LiBaP (P-6m2, No. 187) was studied in r²SCAN, where its p-type N_v*K* at 600 K and a carrier density of 10²⁰ cm⁻³ equals 2.0 and its ratio of best-axis to polycrystalline power factor (p-type) equals 1.73.